DFT results

Q: What does DFT (PBE) give for CoNiSe2 (P-3m1) (+2% biaxial strain in the (0001) plane)?
A: The calculated energy gap is 0.0 eV.

Task: estimate the HSE06+D3(BJ) result for Ti2Sn3O10 (Cmmm).
Answer: calculated energy gap 3.3 eV

Q: What does r2SCAN+rVV10 give for TaWSSe3 (P3m1)?
A: The calculated energy gap is 0.0 eV.

Task: estimate the DFT (PBE) result for Si2HfMo2N5 (R3m).
Answer: calculated energy gap 0.0 eV

Q: What does DFT (r2SCAN) give for LaTaO4 (P-4m2)?
A: The calculated energy gap is 2.4 eV.

Task: estimate the HSE06@PBE result for orthorhombic Ca2Si (Pnma) (-3% uniaxial strain along [010], other dimensions held).
Answer: calculated energy gap 0.8 eV
In the lab, unstrained Ca2Si (Pnma) shows a band gap of 0.9 eV (298 K, from conductivity slope or optical absorption edge, not stated which).

Q: What does HSE06@PBE give for an atomically thin sheet of Bi2Sb4Te9 (-2% biaxial strain in its plane)?
A: The calculated energy gap is 1.2 eV.

Task: estimate the DFT (PBEsol) result for CoCu3 (Pmmm) (+1% biaxial strain in the (001) plane).
Answer: calculated energy gap 0.0 eV